DFT results

RPBE//r2SCAN+rVV10 gives the etch step (*CH2)(*O)2SiF + HF(g) + HF(g) → (*CH2)(*O)SiF2 + *OH + HF(g) (HF breaking the Si-O back bond, with a second HF as the proton's relay; CH2 in place of one of the site's O neighbours) on (101) surface of α-cristobalite SiO2 with a single-silanol density of 4.9 nm⁻² (periodic slab with a lateral area of 1.63 nm²) (remark: r2SCAN+rVV10 missed its lab check on barriers; a higher saddle may lie on the way) an activation barrier (from the adsorbed state) of 1.87 eV, a transition-state energy (relative to the separated reactants) of 1.17 eV and a reverse barrier (from the adsorbed products) of 0.96 eV.
r2SCAN+rVV10 gives the etch step (*Si)SiH3 + H(g) → *Si• + SiH4(g) (H• breaking the last Si-Si back bond; once the site has reacted with 2 H2) on Si(111) with one H on each top Si atom (lateral cell area of 1.15 nm²) (remark: this method missed its lab check on barriers; no saddle was found; semilocal DFT tends to lower or remove radicals' barriers) an activation barrier (from the start of the path) of 0.00 eV.